Computed values

Q: What does r2SCAN meta-GGA give for the (111) facet of barium aluminum sulfide Ba2Al8S13 in Pm, #6?
A: The specific surface energy is 0.53 J/m2.

Task: estimate the r2SCAN meta-GGA result for Tl2InTi15O12Te6 in Amm2, #38.
Answer: mean atomic volume 17.2 Å3/atom

Task: estimate the r2SCAN meta-GGA result for the titanium copper gallium germanide TiCuGaGe in Pmmm, #47.
Answer: elastic shear modulus 57 GPa and tensile modulus 149 GPa

Task: estimate the r2SCAN meta-GGA result for intermetallic PtPbBi in P-62m, #189.
Answer: magnetic moment per atom 0.00 μB per atom